Computed values

* ordered ZnS0.5Se0.25Te0.25 in Amm2: DFT (PBEsol) (remark: without LO-TO splitting) maximum zone-center phonon frequency (no LO-TO splitting) 292 cm⁻¹
* RaSrSe2 in R-3m: HSE06 hybrid DFT (remark: without LO-TO splitting) maximum zone-center phonon frequency (no LO-TO splitting) 140 cm⁻¹
* PbCd3Se4 in I-42m: DFT (PBEsol) static k value 11.6
* Li2AgSbS4 in I-42m, lattice parameters set to Li2AgAsS4 values: r2SCAN meta-GGA (remark: without LO-TO splitting) maximum zone-center phonon frequency (no LO-TO splitting) 445 cm⁻¹
* BaTe (barium monotelluride) in Pm-3m, biaxially strained by -1.5% in the (001) plane, cell otherwise fixed: DD-RSH-CAM calculated smallest valence-to-conduction band gap at the same k-point 1.655 eV
* NaCuC2 in P4/mmm, [100] axis strained uniaxially by -1%: MACE-MPA-0 (machine-learned potential) volume 17.6 Å^3/atom
* Cu2CdTiS2Se2 in Fmm2: r2SCAN meta-GGA calculated E_gap 0.76 eV
* La2CuAl in Pmm2: DFT-LDA DOS within ~0.2 eV of EF 0.721 states/eV per atom, average Fermi velocity 3.041 10⁵ m/s
* Gd3ScO in Pm-3m, at 6 gigapascals: PBEsol+SOC (remark: not the ground state) net spin moment 4.25 μB/atom
* ordered Sc0.25In0.5Ga0.25N in C2/m: mBJ calculated smallest valence-to-conduction band gap at the same k-point 2.392 eV
* Fr2AgAsCl6 in Fm-3m: DFT (PBEsol) hole effective mass mh* harmonically averaged over directions 0.381 m0, Hill shear modulus 12.85 GPa, modulus of elasticity (Hill average) 34.10 GPa, elastic stiffness coefficient c11 49.84 GPa, elastic stiffness coefficient c12 24.39 GPa
* La2Rh in Fm-3m: optPBE-vdW wavenumber of the lowest-lying optical phonon at the Brillouin zone centre (negative if imaginary) 85.26 cm⁻¹
* AgHg2GaSe2S2 in Fmm2: PET-OMAD-S (machine-learned potential) volume 24.7 Å^3/atom
* Si6GeC5 in P31m: DFT (PBEsol) (remark: without LO-TO splitting) maximum zone-center phonon frequency (no LO-TO splitting) 803 cm⁻¹
* ZrNb2Si2 in P4/mbm: PET-OMAD-S (machine-learned potential) volume 16.4 Å^3/atom
* SrBi2Se6 in P-31m: DFT (PBEsol) formation energy per atom -0.42 eV per atom